Calculated properties

| Formula | Space group | Functional | Density [g cm⁻³] | Mean nearest-neighbor separation [angstrom] | Lattice parameter a [angstrom] | Cell parameter along the b axis [angstrom] | c [angstrom] | Cell angle beta (conventional cell) [deg] |
|---|---|---|---|---|---|---|---|---|
| Ga3InP2Sb2 | Cc | r2SCAN | 5.066 | 2.478 | 14.43 | 8.363 | 8.358 | 125.1 |